[TPSS] monoclinic Ir1 Si4 Ti3 (Pm): D(E) averaged from about 0.4 eV below to about 0.4 eV above E_F = 0.559 states/eV per atom
[r²SCAN] Si3CGe2 (P3m1): D(E) averaged from about 0.4 eV below to about 0.4 eV above E_F = 0.110 states/eV per atom